Calculated properties

bare anatase TiO2(101), Si atom (bonded to N and 3 C) of intact adsorbed SiMe3(NMe2), coverage 0.86 per nm²
functional: HSE06 ΔSCF on r²SCAN+rVV10 geometries
remark: not checked against measurements
core-level Si 2p3/2 binding-energy shift (relative to Si bonded to N and 3 C in gaseous SiMe3(NMe2)): 0.32 eV

non-crystalline In-Ga oxide of metal composition In:Ga = 1:1, In atom (neighbours O at 2.04, 2.10, 2.10, 2.21, 2.30 and 2.32 Å; nearest metal Ga at 2.85 Å; 3.93 Å from the defect) at an O vacancy (charge +2; the missing O was bonded to 1 In and 2 Ga; nearest metals Ga at 1.7 Å, Ga at 1.8 Å, In at 2.1 Å, Ga at 2.9 Å and Ga at 3.2 Å)
functional: r²SCAN ΔSCF
remark: not checked against measurements; a learned potential made the glass; includes a lasting rearrangement of the glass; without the cell's charged background, about 0.2 eV higher per unit of positive charge
core-level In 3d binding-energy shift (relative to its element's mean in the defect-free film): -0.09 eV